HSE06 ΔSCF on r²SCAN geometries predicts that an In atom (with a share of the trapped electrons; neighbours O at 2.14, 2.17, 2.18 and 2.23 Å; nearest metal In at 2.70 Å; 1.75 Å from the defect) at an O vacancy (charge 0; the missing O was bonded to 2 In and 1 Zn; nearest metals In at 1.8 Å, In at 1.8 Å, Zn at 2.9 Å, Zn at 3.4 Å and Ga at 3.6 Å) in amorphous form of InGaZnO4 (remark: not checked against measurements; a learned potential made the glass) has an EB(In 3d) − ⟨EB(In 3d, defect-free film)⟩ of -0.78 eV.